According to r2SCAN, MgHfIrAl (F-43m, #216) (on the lattice of MgHfIrGa) has a mean nearest-neighbor separation of 2.788 Å and an average Al-site bond length (8 nearest neighbors) of 2.788 Å.